| formula | system | method | remark | initial-state Zn 1s binding-energy shift (relative to its element's mean in the defect-free film) [eV] | initial-state Zn 1s binding-energy shift (relative to the same atom without the defect) [eV] |
|---|---|---|---|---|---|
| a-InGaZnO4 obtained at a quenching rate of 270 K ps⁻¹ | Zn atom (bonded to 4 O; 2.86 Å from the defect) at an O vacancy (charge 0; the missing O was bonded to 2 In and 1 Ga; nearest metals Ga at 1.7 Å, In at 2.0 Å, In at 2.5 Å, Zn at 2.9 Å and In at 3.0 Å) | r2SCAN meta-GGA | not checked against measurements; a learned potential made the glass; with the core hole its sign may differ | 0.06 | 0.00 |